CaIn2S4 [I422] by evGW0@r2SCAN -> computed VBM–CBM gap 3.61 eV; vs lab value: CaIn2S4 (Fd-3m): optical gap 2.03 eV (powder, direct, hydrothermal microspheres, UV-Vis DRS Tauc plot)
Ti3Pd5 [P4/mmm], pressure: 15 GPa by PBEsol -> computed VBM–CBM gap 0.00 eV
SrCaNI [P-6m2], P3m1 atomic arrangement with 0% mixed pairs by DD-r2SCANH -> computed VBM–CBM gap 3.57 eV
Cd5Mg2Te7 [R3m], uniaxial [0001] strain of -1.6% by SCAN -> computed VBM–CBM gap 1.31 eV
SnSe2 [R-3m], +1% uniaxial strain along [11-20] by HSE03 -> computed VBM–CBM gap 0.92 eV; vs lab value: unstrained SnSe2 (P-3m1): band gap 1.02 eV
Ba3FeSn2O9 [P-3m1], +1.6% uniaxial strain along [11-20] by optPBE-vdW -> computed VBM–CBM gap 0.00 eV
Ga3AlPSb3 [R3m], +1% equibiaxial strain in (0001), other strain components zero by PBEsol -> computed VBM–CBM gap 0.00 eV
Li4UO5 [I4/m], under biaxial strain of +1.5% in the (001) plane by PBEsol -> computed VBM–CBM gap 2.12 eV